DFT results

DFT-LDA predicts that LaRu2P2 (I4/mmm) has a density of states N(E) averaged over approximately EF ± 0.2 eV of 0.562 states/eV per atom.
WC predicts that β-Nb2N (P-31m, trigonal) has a calculated E_gap of 0.00 eV. Measurements on Nb2N (phase not stated) find a band gap of 0 eV (a metal, no gap).
GW (G0W0@r2SCAN) predicts that ordered MgTe0.25Se0.75 (Pm-3m, cubic) has a calculated E_gap of 2.60 eV.
GGA-PBEsol predicts that Au3PSSe3 (Cm) has a B0 of 39 GPa.
ωB97X predicts that SiC (P-6m2) (+0.5% uniaxial strain along [11-20]) has a calculated lowest direct band-gap energy E_dir of 7.320 eV. When unstrained SiC (3C, F-43m) is measured, the smallest direct gap is 5.8 eV (X5v-X1c critical point transition, assigned with band calculation, reflectivity).
PET-OMat-S (machine-learned potential) gives ordered Mg0.25Cd0.75S (P-43m, cubic) (-1.6% (001) biaxial strain) a minimum optical phonon frequency ω_min at the Γ point (imaginary modes negative) of 52.93 cm-1.
GGA-PBEsol gives Sr2PtCoSi2 (P-4m2) (remark: without LO-TO splitting) a highest phonon wavenumber at q = 0 (without LO–TO splitting) of 378 cm-1.
r²SCAN predicts that RbBiS2 (R3m, rhombohedral) has a calculated density of 5.137 g/cc, an average nearest-neighbor distance ⟨dNN⟩ of 2.972 Å, a unit-cell edge length a of 4.138 Å, a cell length c of 23.45 Å and a mean distance d_avg of the 6 nearest atoms from the Rb site of 3.342 Å.